## single Ni adatom on 4H-SiC(0001) with one H bonded to each top Si atom
r2SCAN+rVV10 results
distance to the nearest H atom (at its lowest site): 1.66 Å
height above the clean surface's outermost atom (at its lowest site): -0.18 Å
Bader charge (at its lowest site): -0.02 e
magnitude of its Hirshfeld spin moment (at its lowest site): 0.00 μB